* bare α-quartz SiO2(0001) closed by siloxane bridges, etch step (*O)3SiF + HCl(g) → (*O)2SiClF + *OH (HCl breaking the Si-O back bond; once the site has reacted with 1 HF), 1.44 nm² cell: r2SCAN+rVV10 final-state length of the newly formed Si–Cl bond 2.03 Å, final-state length of the newly formed O–H bond 0.96 Å
* (100)-oriented Si0.5Ge0.5 with a 2×1 surface whose dimer atoms each carry one H, etch step (*GeH)(*Si)2SiH + Cl2(g) → (*Si)2SiHCl + *GeHCl (Cl2 breaking the Si-Ge dimer bond), at the Si that starts bonded to H at 1.49, Si at 2.35, Si at 2.36 and Ge at 2.46 Å, whose 2.46 Å bond breaks, 1.22 nm² cell: r2SCAN+rVV10 (remark: one random arrangement of the alloy; the molecule's second half may instead land elsewhere or escape) final-state length of the newly formed Si–Cl bond 2.06 Å, final-state length of the newly formed Ge–Cl bond 2.18 Å